Computed values

formula, symmetry, method, formation energy per atom [eV/atom]
K2YNi4Ge4, I4/mmm, r²SCAN+rVV10, -0.39
hexagonal Laves phase Ir₂Mg, -, r2SCAN meta-GGA, -0.32
ScMnSi, P-62m, r2SCAN meta-GGA, -0.67
AlMnSi, "Fdd2, no. 43", r2SCAN meta-GGA, -0.23
Si₃S₅, "P-1, no. 2", r²SCAN+rVV10, -0.54
Cu₂₃PbGeAs₇S₃₂, "Cm, no. 8", r2SCAN meta-GGA, -0.27
WMo2C2O2, R-3m, r2SCAN meta-GGA, -0.96
RuMo, "P-3m1, no. 164", r2SCAN meta-GGA, 0.14
GaInNi₈Co₁₂NaB₆, "F-43m, no. 216", r2SCAN meta-GGA, -0.12
Ir₁₀Co₈Mn₂B, "P-6m2, no. 187", r2SCAN meta-GGA, -0.01
V₃Pb₄AgO₁₂, "P-3, no. 147", HSE06 hybrid DFT, -1.83
CdLi₂SiO₄, "I-42m, no. 121", r2SCAN meta-GGA, -2.38
AlGa₂InO₆, "C2/c, no. 15", r²SCAN+rVV10, -2.35
Ca₁₅Ge₁₇O₄₈, "P1, no. 1", r2SCAN meta-GGA, -2.46
RuZr₃Ba₂₄O₃₁S, "P4mm, no. 99", r2SCAN meta-GGA, -2.83
RbB₅C₇N₄, "P3m1, no. 156", r2SCAN meta-GGA, -0.68